First-principles data

* a-InGaZnO₄ obtained at a quenching rate of 270 K ps⁻¹, O atom (bonded to 3 In; 2.76 Å from the defect) at an O vacancy holding one H (charge -1; as H on metal; the missing O was bonded to 2 In and 2 Zn; nearest metals Zn at 1.8 Å, In at 2.1 Å, Zn at 2.1 Å, In at 2.4 Å and Ga at 3.3 Å): HSE06 on r2SCAN geometries (remark: such values missed their lab check; a learned potential made the glass; it may ionize in a larger cell; metals trap two of the electrons, and in HSE06 such forms are almost never as stable as charge +1) quadrupole coupling C_Q of ¹⁷O 6.41 MHz
* dried amorphous SiO₂ substrate with exposed, strained silicon sites and 1.4 × 10¹⁴ free OH groups per cm², C atom (in CH3; bonded to 3 H, and to Si of the surface) of reacted AlMe3 (split into C2H6Al (on O) and CH3 (on Si)), coverage 0.69 per nm²: PBEsol ΔSCF on r2SCAN+rVV10 geometries (remark: not checked against measurements; one small patch, and a learned potential made the glass; the surface is metastable, as it has a lower form; other products may be lower) core-level C 1s binding-energy shift (relative to C bonded to 3 H and Al in gaseous AlMe3) 0.92 eV
* non-crystalline In-Zn oxide of metal composition In:Zn = 1:3, O vacancy (charge +1; the missing O was bonded to 1 In and 3 Zn; nearest metals In at 1.9 Å, Zn at 2.2 Å, Zn at 2.5 Å, Zn at 2.5 Å and In at 3.3 Å): LAK on r2SCAN geometries (remark: not checked against measurements; a learned potential made the glass; it may ionize in a larger cell; this form is never the stable one in HSE06) standard deviation of the whole ESR pattern from In, Ga and H hyperfine splittings 330.2 mT, standard deviation of the whole ESR pattern from In, Ga and H hyperfine splittings (without the nucleus that adds most) 35.6 mT, participation ratio of the spin (as a share of a cell of about 150 atoms) 0.066
* perovskite phase of YAlO₃, stress-free, space group Pnma: r2SCAN+rVV10 (remark: not checked against measurements) effective coordination number of Al 6, largest displacement of Al from its ideal site 0.00 Å, largest displacement of O from its ideal site 0.45 Å
* H at an interstitial site in amorphous In-Ga-Zn oxide (In:Ga:Zn = 1:4:1 at. ratio), 174-atom sample no. 7, Fermi level at the conduction band minimum, against ½H2: DFT-HSE06 (remark: a learned potential made the glass; not checked against measurements) formation energy at the most stable site (charge +1) -0.66 eV, formation energy at the most stable site (charge -1, counting only the hydride at -1) 0.10 eV
* 4-formula-unit SrTiO₃ perovskite supercell with 1 Sc substituted for Ti and 1 F for O, lowest arrangement found, stress-free, space group P1, pseudocubic axes a ≤ b ≤ c: DFT-PBEsol (remark: not checked against measurements; functionals disagree on how polar it is; omits the quantum motion that keeps real SrTiO3 non-polar; includes local shifts around the defects) mean polar displacement of Ti along a 0.018 Å, mean polar displacement of Ti along b 0.008 Å, mean polar displacement of Ti along c 0.049 Å
* bcc iron (#229), Co(Fe): RPBE (remark: this method missed its lab check) isotropic principal value of the elastic dipole (positive if it expands the crystal) 1.5 eV
* electron-impact fragmentation of HNiPr₂ gas into a rearranged NiPr₂⁺ cation and the atomic anion H⁻, parent molecule: diisopropylamine: r2SCAN-D4//ωB97X-D3(BJ) (remark: not checked against measurements) thermochemical threshold energy at 0 K 8.31 eV
* a free-standing (011) film of 8 cation layers cut from monoclinic (P21/c) ZrO2, with 3 × (O replaced by NH) on each face per 38 Å² cell: PBEsol on r2SCAN+rVV10 geometries (remark: not checked against measurements) surface energy (mean of both faces, relative to the crystal and free NH3 and H2O at 0 K) 2.63 J/m2, energy relative to the bulk monoclinic (P21/c) phase and free NH3 and H2O at 0 K 779.3 meV per cation, energy change from the bare film (per O replaced by NH, taking up NH3 and giving off H2O, negative if favorable) 0.902 eV
* pristine cobalt (0001) substrate, surface Co atom (bonded to 9 Co, and to S of the adsorbate; 0.1 Å above the adsorbate-free surface's top heavy atom; one of 2 alike) beside reacted BuSH (split into C4H9S (on Co) and H (on Co)), coverage 1.19 per nm²: PBEsol ΔSCF on r2SCAN+rVV10 geometries (remark: its lab check passed, but had no case like this; its calibration, in a metal, may not carry over; other products may be lower; about the mean of a spin-split line) core-level Co 2p3/2 binding energy (from the Fermi level, calibrated to one measured line) 778.17 eV
* nickel monoaluminide (#221), self-supporting film (orientation (100), thickness 0.72 nm), 5 atomic layers, both faces Al-terminated, with 6.1 F atoms/nm² adsorbed in an ordered layer on the top face: PBEsol on rescaled r2SCAN geometries (remark: not checked against measurements) adsorption energy per F atom (against ½ F2, negative if bound, without zero-point energy) -4.67 eV
* HZO (#2), Al(Hf), an ordered alloy: DFT-HSE06 (remark: the host's gap may be too narrow; not checked against measurements) transition level above valence band (+1/-1) 1.26 eV, transition level below conduction band (+1/-1) 4.19 eV